Computed values

| formula | symmetry | system | functional | remark | result |
|---|---|---|---|---|---|
| CrVH | Cm | (010) slab, film thickness 4.3 Å | GGA-PBE | doubtful | near-Fermi-level density of states (DOS, window half-width ≈ 0.2 eV) 0.948 states/eV per atom |
| KPt2S3 | R-3m | - | revTPSS | - | calculated largest energy gap near the Fermi level 1.306 eV; calculated occupied-unoccupied gap 1.306 eV |
| cubic aluminium antimonide | - | - | GGA-PBE | - | highest zone-center phonon frequency of the computed cell 328.1 cm⁻¹ |
| AlCuAg | Imm2 | (100) slab, film thickness 4.5 Å | PET-MAD-S 1.6 (machine-learned potential) | doubtful | surface energy per unit area 1.45 J/m^2 |
| Ta2O5 (tantalum(V) oxide) | Cmmm | (010) slab, film thickness 19.7 Å | vdW-DF2 | - | surface energy per unit area 0.72 J/m^2 |
| Mg2GeSiO6 | R3 | Bi substituting for Ge, 1 in 4 | GGA-PBE | - | energy of substitution 4.04 eV |
| ordered Sb2Se0.5S2.5 | - | sheet | GGA-PBEsol | doubtful | ionisation energy 5.84 eV |
| 2H-WTe2 | P63/mmc | sheet, 4 layers | rVV10 | - | cleavage energy 0.47 J/m^2 |
| Ga3Mg3K2 | R3m | neutral magnesium on the gallium site (next to 4 Ga and 4 K), 32-atom supercell, elemental reference states | r²SCAN | doubtful: it includes the strain energy of another functional's geometry | formation enthalpy -0.10 eV |
| Zn3CaO4 | Amm2 | (010) slab, film thickness 7.8 Å | r²SCAN | doubtful: the cell's symmetry or starting geometry may have kept it from a lower structure | surface energy per unit area 2.51 J/m^2 |
| GaS (gallium monosulfide) | - | neutral vacant gallium site in a sheet, 36-atom simulation cell, S-rich chemical potentials | GGA-PBEsol | - | formation enthalpy 1.74 eV |
| Al2InP3 | P3m1 | neutral phosphorus self-interstitial, simulation box of 24 atoms | GGA-PBE | doubtful: the moment doesn't fit the electron count, so bands are partly filled on this k-mesh | total magnetization of the cell 0.783 μ_B; largest local magnetic moment (spin contribution) 0.136 μ_B |
| AlMoTi2 | Fm-3m | neutral molybdenum on the aluminum site, 32-atom supercell, elemental reference states | GGA-PBEsol | - | formation enthalpy 0.58 eV |
| AlAs | - | (10-10) film, about 14 Å thick, with P for the outermost As | GGA-PBEsol | - | CBM depth below vacuum 3.99 eV |
| rock salt magnesium monosulfide | Fm-3m | (001) slab, film thickness 7.8 Å | GGA-PBE | - | calculated lowest direct bandgap 3.147 eV |
| Ga2InAs2Sb | Cm | germanium dopant on a gallium site, ε_biaxial = -1%, strain plane (001) in the ordered-cell basis, doping level 1/10 | LDA | doubtful: it includes the strain energy of another functional's geometry | energy of substitution 0.98 eV |
| MoTiS2Se2 | P-6m2 | neutral molybdenum on the titanium site, simulation box of 24 atoms | r2SCAN+D3(BJ) | - | mean outward displacement of first-shell atoms from the defect site -0.025 Å; maximum atomic displacement in the host lattice 0.032 Å |
| Li12HgAg3 | Pm-3m | - | PW91 | doubtful | E_mix (ref. HgLi3 and AgLi3, both Fm-3m) 5.705 meV/atom |
| AlGaInN3 | P3m1 | (11-20) slab, film thickness 6.6 Å | HSE06@PBE | - | ionisation energy 6.28 eV |
| ordered AlP0.2As0.6Sb0.2 | Cm | (010) slab, film thickness 6.1 Å | r2SCAN+D3(BJ) | doubtful: it includes the strain energy of another functional's geometry | surface energy per unit area 1.00 J/m^2 |
| ordered Ga0.5In0.5N | P3m1 | - | SevenNet-l3i5 (machine-learned potential) | - | volume per atom 13.9 Å³ per atom |
| ordered BiSbSe0.5Te2.5 | Cm | - | PBE+D3(BJ) | - | volume per atom 31.7 Å³ per atom |
| GaZnPS | R3m | - | GGA-PBEsol | - | calculated band-gap energy 1.76 eV |
| ordered In0.5Ga0.25Al0.25Sb0.75As0.25 | Pmm2 | - | PET-OMat-S (machine-learned potential) | - | Hill shear modulus 23.64 GPa; polycrystalline Young's modulus (Hill) 60.08 GPa; highest zone-center phonon frequency of the computed cell 292.9 cm⁻¹; E_mix (ref. In2GaAlSb4 and In2GaAlAs4, both Pmm2) 20.64 meV/atom; Poisson's ratio (Voigt–Reuss–Hill average) 0.271; H_V (empirical estimate) 3.570 GPa |